Calculated properties

1. CuMgSb in #62: r2SCAN meta-GGA magnetic moment per atom 0.0 μB/atom
2. Zn₂Sr₃P₄ in #12: r2SCAN+rVV10 magnetic moment per atom 0.0 μB/atom